First-principles data

## barium bismuth selenide (Ba2Bi2Se5) [No. 164], As at the Se position (next to 3 Bi), substitution level 1/20
HSE06+D3(BJ) results
computed energy separation between the highest filled and lowest empty states: 0.398 eV
M_tot per cell: 1 Bohr magnetons
maximum site-projected spin moment: 0.410 Bohr magnetons

## yttrium niobium iridium antimonide (YNbIr2Sb2) [No. 31]
r²SCAN results
ΔEf: -0.90 eV/atom

## Mg-Ag-Al compound MgAg4Al2 [No. 166], (0001) face, 20.8 Å thick film
v2-sregTM results
electronic DOS in a window of about ±0.2 eV centered on the Fermi energy: 0.276 states/eV per atom

## scandium rhodium silicide (ScRh3Si7) [No. 167], Zn at the Si position (9-fold site), substitution level 1/28
r²SCAN+SOC results
remark: doubtful: it includes the strain energy of another functional's geometry
substitutional energy: 0.14 eV